First-principles data

## Mn5Ga2Si in No. 63
r2SCAN results
remark: the magnetic order is undecided
net magnetization: 0.0 μB/atom

## SrPd3O6 in No. 65
HSE06 results
net magnetization: 0.0 μB/atom

## Hf2Pt3 in No. 139
r2SCAN results
net magnetization: 0.0 μB/atom

## cupric chromate in No. 2
r²SCAN+U results
net magnetization: 0.0 μB/atom

## PaPb3 in No. 221
PBEsol results
net magnetization: 0.0 μB/atom

## BaZnMoF7 in No. 14
r2SCAN results
remark: the magnetic order is undecided
net magnetization: 0.0 μB/atom

## Rb2ZrSi3O9 in No. 176
r2SCAN results
net magnetization: 0.0 μB/atom

## KPdP in No. 198
r2SCAN results
net magnetization: 0.0 μB/atom